Computed values

crystal; symmetry; theory; volume [Å³ per atom]
Ca17CdO27Sr9; R3m, No. 160; DFT (r2SCAN); 14.8